Calculated properties

amorphous InGaZnO4, O atom (bonded to 2 In and 1 Ga; 3.03 Å from the defect) at an O vacancy holding one H (charge -1; as H on metal; the missing O was bonded to 3 In and 1 Zn; nearest metals Zn at 1.6 Å, In at 1.9 Å, In at 2.4 Å, In at 2.4 Å and Ga at 3.5 Å)
functional: HSE06 on r2SCAN geometries
remark: such values missed their lab check; a learned potential made the glass; metals trap two of the electrons, and in HSE06 such forms are almost never as stable as charge +1
quadrupole coupling C_Q of ¹⁷O: 5.89 MHz